Simulation summary

According to transition-state theory on r2SCAN+rVV10, Cu/Cu(111), single adatom at a B-type step with alternating Cu and In edge atoms (remark: this method missed its lab check on barriers; the adatom is metastable, as it's lower once it enters or rearranges the surface; the added element's arrangement is assumed; the prefactor is assumed, and may be tenfold off; only a scale, as the barrier is under 3 kT) has an exchange rate per path for step descent at 25 °C of 1.6e+11 s⁻¹, an exchange rate per path for step descent at 100 °C of 2.7e+11 s⁻¹, an exchange rate per path for step descent at 250 °C of 4.7e+11 s⁻¹ and an exchange rate per path for step descent at 400 °C of 6.5e+11 s⁻¹.